Computed values

At the PBEsol level, rhombohedral ScInCO (R-3m) shows a G_VRH of 71.53 GPa, an isotropic Young's modulus in the Voigt–Reuss–Hill (VRH) scheme of 184.9 GPa, an elastic stiffness constant C11 of 280.4 GPa, an elastic stiffness constant C12 of 81.16 GPa, an elastic stiffness constant C13 of 91.61 GPa and an elastic stiffness constant C33 of 247.4 GPa. According to LDA, Nb3Se2Te4 (P3m1) has an average volume per atom of 23.9 Å^3/atom. According to OFR2, rhombohedral HfNb4 (R-3m) has an average volume per atom of 18.3 Å^3/atom. According to PET-OMAD-S (machine-learned potential), rhombohedral TiMo2Si2C5 (R3m) (+1% biaxial strain parallel to (0001)) has a minimum optical phonon frequency ω_min at the Γ point (imaginary modes negative) of 39.24 1/cm.